Crystal & Space group & Functional & Shear modulus [GPa] & Young's modulus [GPa] & Poisson ratio & Density [g/cm³] & Hydrostatic bulk modulus [GPa] & Universal anisotropy index \\
\hline
Ti$_8$Nb & I4/mmm, No. 139 & r²SCAN & 31.8 & 87.6 & 0.38 & 5.04 & 118 & 4.3 \\